Simulation summary

amorphous InGaZnO4 quenched at 270 K/ps, Zn atom (neighbours O at 1.98, 2.07, 2.12 and 2.17 Å; H at 1.73 Å; nearest metal Zn at 2.78 Å; 1.73 Å from the defect) at interstitial H (charge -1; as H on metal; nearest metals Zn at 1.7 Å, In at 1.9 Å, Zn at 2.6 Å, Ga at 2.8 Å and Ga at 3.0 Å) by r2SCAN ΔSCF (remark: not checked against measurements; a learned potential made the glass; usually not the lowest form at this charge; without the cell's charged background, about 0.2 eV higher per unit of positive charge) → XPS chemical shift ΔE_b of the Zn 2p level relative to its mean in the defect-free film 0.19 eV
amorphous indium zinc oxide with an atomic In:Zn ratio of 1:3, Zn atom (with a share of the trapped electrons; neighbours O at 1.97, 1.99 and 2.14 Å; nearest metal Zn at 2.54 Å; 1.82 Å from the defect) at an O vacancy (charge 0; the missing O was bonded to 1 In and 3 Zn; nearest metals Zn at 1.4 Å, Zn at 1.8 Å, In at 2.0 Å, Zn at 2.5 Å and Zn at 3.1 Å) by LAK ΔSCF on r2SCAN geometries (remark: not checked against measurements; a learned potential made the glass; the structure isn't a minimum in HSE06) → XPS chemical shift ΔE_b of the Zn 2p level relative to its mean in the defect-free film -0.05 eV
amorphous 5:1:3 indium-gallium-zinc oxide, Zn atom (neighbours O at 1.87, 2.02 and 2.31 Å; H at 1.60 Å; nearest metal Zn at 2.88 Å; 1.6 Å from the defect) at an O vacancy holding one H (charge +1; as H on metal; the missing O was bonded to 3 In and 1 Zn; nearest metals Zn at 1.8 Å, In at 2.2 Å, In at 2.3 Å, In at 2.5 Å and In at 3.6 Å) by LAK ΔSCF on r2SCAN geometries (remark: not checked against measurements; a learned potential made the glass; without the cell's charged background, about 0.2 eV higher per unit of positive charge) → XPS chemical shift ΔE_b of the Zn 2p level relative to its mean in the defect-free film 0.88 eV
amorphous In-Ga-Zn oxide (In:Ga:Zn = 1:1:4), Zn atom (neighbours O at 1.97, 2.04, 2.05, 2.13 and 2.36 Å; nearest metal Zn at 2.69 Å), defect-free, quenched sample 4 by r2SCAN ΔSCF (remark: not checked against measurements; a learned potential made the glass) → XPS chemical shift ΔE_b of the Zn 2p level relative to its mean in the defect-free film 0.43 eV
amorphous 2:1:1 indium-gallium-zinc oxide, Zn atom (neighbours O at 1.91, 1.91 and 1.98 Å; H at 1.74 Å; nearest metal Zn at 3.03 Å; 1.74 Å from the defect) at an O vacancy holding one H (charge +1; as H on metal; the missing O was bonded to 3 In and 1 Zn; nearest metals Zn at 1.9 Å, In at 2.1 Å, In at 2.5 Å, In at 2.6 Å and Zn at 3.5 Å) by LAK ΔSCF on r2SCAN geometries (remark: not checked against measurements; a learned potential made the glass; without the cell's charged background, about 0.2 eV higher per unit of positive charge) → XPS chemical shift ΔE_b of the Zn 2p level relative to its mean in the defect-free film 0.26 eV
amorphous In-Ga-Zn oxide (In:Ga:Zn = 3:1:2), Zn atom (neighbours O at 1.92, 1.95, 1.96 and 2.00 Å; nearest metal Zn at 2.80 Å), defect-free, quenched sample 4 by HSE06 ΔSCF on r2SCAN geometries (remark: not checked against measurements; a learned potential made the glass) → XPS chemical shift ΔE_b of the Zn 2p level relative to its mean in the defect-free film -0.11 eV
amorphous gallium zinc oxide with an atomic Ga:Zn ratio of 1:5, Zn atom (neighbours O at 1.93, 1.99, 2.02 and 2.05 Å; nearest metal Zn at 2.96 Å; 2.33 Å from the defect) at interstitial H (charge +1; as a hydroxyl; nearest metals Zn at 2.3 Å, Zn at 2.4 Å, Zn at 2.5 Å, Zn at 2.7 Å and Zn at 2.7 Å) by LAK ΔSCF on r2SCAN geometries (remark: not checked against measurements; a learned potential made the glass; includes a lasting rearrangement of the glass; without the cell's charged background, about 0.2 eV higher per unit of positive charge) → XPS chemical shift ΔE_b of the Zn 2p level relative to its mean in the defect-free film 0.38 eV
amorphous 2:2:1 indium-gallium-zinc oxide, Zn atom (neighbours O at 1.99, 2.03, 2.05, 2.09 and 2.44 Å; nearest metal Zn at 2.97 Å), pristine, quenched model 6 by LAK ΔSCF on r2SCAN geometries (remark: not checked against measurements; a learned potential made the glass) → XPS chemical shift ΔE_b of the Zn 2p level relative to its mean in the defect-free film 0.11 eV
wurtzite ZnO, Se(O), charge +2, atom: Zn with 4 O at 1.91 to 2.18 Å, 1 Se at 2.61 Å and 2 Zn at 2.72 Å, 2.6 Å from the defect by r2SCAN ΔSCF (remark: such values missed their lab check, which had only other elements) → ΔE_B(Zn 2p) relative to the perfect crystal 1.36 eV, Zn 2p BE shift due to initial-state effects, relative to the perfect lattice 1.61 eV, final-state relaxation contribution to the Zn 2p BE shift from the perfect-lattice value -0.25 eV
amorphous In-Ga-Zn oxide (In:Ga:Zn = 1:1:2), random atom, defect-free by r2SCAN ΔSCF (remark: not checked against measurements; a learned potential made the glass) → mean shift in Zn 2p core-electron binding energy (ΔCEBE) across 12 sites, measured from the zinc average in the defect-free film -0.09 eV, lowest Zn 2p core-level shift among 12 sites, relative to the mean Zn 2p binding energy of the defect-free film -0.52 eV, Zn 2p binding energy minus its mean over Zn atoms in the defect-free film, highest of 12 sites 0.40 eV, intersite spread in the chemical shift of the Zn 2p photoelectron binding energy (1σ, 12 sites) 0.26 eV, mean Zn 2p core-level binding-energy shift over the 8 sites bonded to 4 O (relative to the Zn mean in the defect-free film) -0.18 eV, mean Zn 2p core-level binding-energy shift over the 4 sites bonded to 5 O (relative to the Zn mean in the defect-free film) 0.10 eV
amorphous In-Ga-Zn oxide (In:Ga:Zn = 4:2:3), Zn atom (neighbours O at 1.91, 1.99, 2.00 and 2.03 Å; nearest metal Zn at 2.76 Å; 2.0 Å from the defect) at an O vacancy (charge +2; the missing O was bonded to 2 In, 1 Ga and 1 Zn; nearest metals Zn at 2.0 Å, In at 2.3 Å, In at 2.4 Å, Ga at 2.5 Å and Ga at 2.7 Å) by HSE06 ΔSCF on r2SCAN geometries (remark: not checked against measurements; a learned potential made the glass; without the cell's charged background, about 0.2 eV higher per unit of positive charge) → XPS chemical shift ΔE_b of the Zn 2p level relative to its mean in the defect-free film 0.46 eV
amorphous indium zinc oxide with an atomic In:Zn ratio of 1:5, Zn atom (with a share of the trapped electrons; neighbours O at 1.89, 1.98 and 2.06 Å; nearest metal Zn at 2.46 Å; 2.44 Å from the defect) at interstitial H (charge -1; as a hydroxyl; nearest metals Zn at 2.4 Å, Zn at 2.5 Å, Zn at 2.5 Å, Zn at 2.5 Å and Zn at 2.6 Å) by LAK ΔSCF on r2SCAN geometries (remark: not checked against measurements; a learned potential made the glass; it may ionize in a larger cell; metals trap two of the electrons, and in HSE06 such forms are almost never as stable as charge +1; without the cell's charged background, about 0.2 eV higher per unit of positive charge) → XPS chemical shift ΔE_b of the Zn 2p level relative to its mean in the defect-free film -0.20 eV